First-principles data

We ran PBE0-D3(BJ) on the gas-phase reaction La(guan)3 → La(guan)2 + guan (guan: N,N'-diisopropyl-2-dimethylamidoguanidinato) and found that its La-N distance to the leaving ligand in the reactant is 2.519 Å, its total Wiberg-Mayer bond order to the leaving ligand is 0.91, its Bader charge on the leaving ligand in the reactant is -0.72 e and its electronic dissociation energy to unrelaxed fragments is 539 kJ/mol.
When the gas-phase reaction LaCl3(NCMe) → LaCl3 + MeCN (NCMe: acetonitrile) is calculated with PBE0-D3(BJ), the La-N distance to the leaving ligand in the reactant is 2.624 Å, the total Wiberg-Mayer bond order to the leaving ligand is 0.35, the relaxed force constant of the bond that breaks is 61 N/m, the Bader charge on the leaving ligand in the reactant is 0.06 e and the electronic dissociation energy to unrelaxed fragments is 111 kJ/mol.